Calculations on trigonal Sc<sub>3</sub>Ag<sub>2</sub> in P-3m1 with PET-OMat-S (machine-learned potential) yield a B<sub>0</sub> of 66 GPa.
Experiment gives Pt2Si (P-62m) a density of 16.271 g/cm³ (β, Fe2P type, X-ray density) and a = 6.436, c = 3.569 Å (β, Fe2P type). With DFT-r2SCAN, we obtain for beta-diplatinum silicide a calculated density of 15.89 g cm⁻³, a mean NN distance of 2.410 Å, a unit-cell parameter a of 6.472 Å, a c-axis length of 3.614 Å and an average distance from the Pt site to its first coordination shell of 2.683 Å.
Calculations on Cd2SnSiAs4 in I-42m (+1.2% uniaxial strain along [100]) with DFT-PBEsol yield a lowest zone-center optical phonon frequency (negative if imaginary) of 43.91 cm-1.
With DFT-HSE06, we obtain for trigonal Mg<sub>2</sub>ZnS<sub>3</sub> in P-3m1 (keeping the Mg<sub>2</sub>ZnSe<sub>3</sub> lattice) a calculated band gap of 2.4 eV.
With TM, we obtain for orthorhombic Au<sub>2</sub>Ag<sub>3</sub> in Immm a calculated band gap of 0.0 eV.
With DFT-r2SCAN, we obtain for monoclinic YAuS<sub>2</sub> in P2/m a mean nearest-neighbour (NN) distance of gold for a coordination number of 5 of 2.713 Å.
With HSE06+D3, we obtain for Al2Se2ClBr in Cm (on the lattice of Al2Te2ClBr) (remark: without LO-TO splitting) an ω<sub>max</sub>(Γ) of 551 cm-1.
Calculations on S3SeVW in P3m1, No. 156 ((0001) in-plane biaxial strain of +1%) with MS2 yield a density of states N(E) averaged over approximately E<sub>F</sub> ± 0.2 eV of 0.246 states/eV per atom, a spin polarization near E<sub>F</sub> of -58.84 % and a highest spin moment of any atom of 0.947 μ_B.